Calculated properties

## Cs2MnSnO4 in Pca21, orthorhombic
r2SCAN+U results
theoretical direct gap Eg^dir: 1.90 eV
theoretical band gap with SOC: 1.90 eV

## Mg2AgB3 in P-3m1
DFT (r2SCAN) results
ω_log (r2SCAN): 51.0 meV
defect-free London length λL with the r2SCAN functional: 48 nm
clean-limit coherence length (r2SCAN): 206 nm
relative spread of the superconducting gap Δk across the Fermi surface in r2SCAN: 256 %
λ⟨ω²⟩ (r2SCAN): 2035 meV²

## AgCuZnSiTe4 in Pc, monoclinic
r2SCANh results
formation energy from the elements: -0.28 eV atom⁻¹

## Pd5CuZn3 in P-31m, trigonal
DFT (r2SCAN) results
crystallographic density Dx: 10.53 g/cm³
energy relative to competing phases: 9 meV per atom
atomisation energy per atom: 3.67 eV atom⁻¹
total DOS at the Fermi energy: 0.21 per eV per atom

## Bi3O3S in P-31m, trigonal
DFT (r2SCAN) results
crystallographic density Dx: 8.63 g/cm³
energy relative to competing phases: 172 meV per atom
atomisation energy per atom: 3.50 eV atom⁻¹
total DOS at the Fermi energy: 0.16 per eV per atom

## FeRuSi4 in Cmce, orthorhombic, (101) facet, ISPIN = 1
DFT (r2SCAN) results
work function Φ: 4.85 eV

## B4C in Cm, monoclinic
DFT (r2SCAN) results
net magnetization: 0.00 Bohr magnetons per atom

## anatase-type SnO2, temperature: 300
Boltzmann equation in r2SCAN results
average lattice thermal conductivity at 300 K (r2SCAN): 24.4 W/m-K
lowest principal lattice thermal conductivity at 300 K from the phonon Boltzmann equation with r2SCAN force constants: 17.97 W/m-K
κL anisotropy (max/min) at 300 K from the r²SCAN phonon BTE: 1.53
mean ratio of phonon line width to phonon frequency at 300 K (DFT-BTE, r2SCAN): 0.99 %
relative coherence contribution to the lattice thermal conductivity at 300 K (BTE, r2SCAN): 1.13 %
experimental value: SnO2 (P42/mnm): thermal conductivity = 30.3 W/(m K) (ceramic, 311 K, 98% SnO2, bulk density 6.62 g/cm3)

## Ba3Sn2SbO9 in P-3m1, trigonal
DFT (r2SCAN) results
cell volume per atom: 14.5 Å³ per atom

## Zn6GeO8 in P-42m
DFT (r2SCAN) results
bulk modulus K: 123 GPa

## Cu3VO4 in I-42m, tetragonal
r2SCAN+U with independent particles and r2SCAN+U's gap results
polarization-dependent absorption edge shift: 0.06 eV
high-frequency dielectric constant ε∞ in the independent-particle approximation: 10.76
linear absorption coefficient at a wavelength of 589 nm: 56.56 per μm
photovoltaic efficiency limit for an absorber thickness of 50 nm: 5.1 %

## Cd2Hf2(CN2)3N2 in R-3m, rhombohedral
DFT (r2SCAN) results
crystallographic density Dx: 6.35 g/cm³
energy relative to competing phases: -3 meV per atom
atomisation energy per atom: 5.69 eV atom⁻¹